DFT results

clean Ru(0001), surface Ru atom (bonded to 9 Ru, and to 2 C and Pt of the adsorbate; 0.2 Å above the adsorbate-free surface's top heavy atom) beside intact adsorbed Pt(MeCp)Me3, coverage 0.99 per nm²; RPBE ΔSCF on r²SCAN+rVV10 geometries (remark: its lab check passed, but had no case like this; partly dissociated, with a bond stretched by over 18%; at best metastable, as a reacted form is lower); Ru 3d5/2 binding energy (referenced to the Fermi level, calibrated to one measured line) 279.79 eV; XPS chemical shift of Ru 3d5/2 from the substrate component -0.20 eV